Calculated properties

bare amorphous InGaZnO4, surface In atom (bonded to 4 O, and to F of the adsorbate; 1.0 Å below the adsorbate-free surface's top heavy atom) beside intact adsorbed XeF2, coverage 0.86 per nm²; PBEsol ΔSCF on r2SCAN+rVV10 geometries (remark: its lab check passed, but had no case like this; one small patch, and a learned potential made the glass; its calibration, in a metal, may not carry over; at best metastable, as a reacted form is lower); core-level In 3d5/2 binding energy (from the vacuum level of the adsorbate-free surface, calibrated to one measured line): 450.02 eV
clean (111) facet of bixbyite-structured In2O3, surface In atom (bonded to 5 O, and to Cl of the adsorbate; 1.0 Å below the adsorbate-free surface's top heavy atom; one of 2 alike) beside the adsorbed product of the step HfCl4 → HfCl3* + Cl*, surface coverage 0.56 nm⁻²; HSE06 ΔSCF on r2SCAN+rVV10 geometries (remark: its lab check passed, but had no case like this; its calibration, in a metal, may not carry over; the product may have lower forms); core-level In 3d5/2 binding energy (from the vacuum level of the adsorbate-free surface, calibrated to one measured line): 449.47 eV